formula & symmetry & method & bulk elastic modulus [GPa] \\
\hline
Na2MnTeO6 & P-31c & r²SCAN+rVV10 & 100 \\